{"formula": "low quartz (silica)", "case": "Ir interstitial defect (Ir_i), charge +1, spin 1, about C2 symmetry, nucleus: O with 2 Si at 1.62 to 1.64 Å, 2.58 Å from the atom with the most spin, mean of 2 alike", "xc": "HSE06 hybrid DFT", "net p-electron spin within the atom's projector augmented-wave sphere [electrons]": 0.030}